DFT results

r²SCAN with HSE06 band edges predicts that the point defect Vac$_{Ru}$ in monoclinic RuPS (P2$_{1}$/c, monoclinic) (in the growth that favours it most) (remark: further charges may be stable) has a formation energy (charge +4, Fermi level at VBM) of 2.83 eV, a formation energy (charge +2, Fermi level at VBM) of 2.74 eV, a formation energy (charge +1, Fermi level at VBM) of 2.52 eV, a formation energy (charge 0, Fermi level at VBM) of 3.20 eV, a formation energy (charge -1, Fermi level at VBM) of 4.08 eV and a formation energy (charge -2, Fermi level at VBM) of 5.19 eV.
r²SCAN gives the (010) surface of monoclinic Er$_{3}$FeSi$_{3}$ (C2/m, monoclinic) (outermost layer Er$_{3}$FeSi$_{3}$, subsurface Er$_{3}$FeSi$_{3}$) a surface formation energy of 1.76 J/m².
r²SCAN+U on a learned potential's paths predicts that O vacancy hopping in paramontroseite vanadium(IV) oxide (Pnma, orthorhombic) (ion charge: -2, path: the easiest) has a migration barrier of 0.50 eV.
r²SCAN gives the (101) surface of UCu2Si2 (I4/mmm) (ending in half a plane of U over Cu) a magnetization integrated within the sphere around each topmost U atom of 2.62 μ_B.